First-principles data

In the lab, TiO (phase not stated) shows a linear thermal expansion coefficient of 7.6 10⁻⁶/K. When epsilon-TiO is calculated with r²SCAN+U, the average linear thermal expansion coefficient at 300 K is 8.9 ×10⁻⁶ K⁻¹, the average linear CTE (300–1000 K) is 10.9 ×10⁻⁶ K⁻¹, the full-QHA average linear expansion coefficient α at 300 K is 9.3 ×10⁻⁶ K⁻¹, the electronic contribution to the CTE is 0.1 ×10⁻⁶ K⁻¹, the average Gruneisen parameter at 300 K is 1.63 and the thermal pressure coefficient at 300 K is 4.8 MPa/K.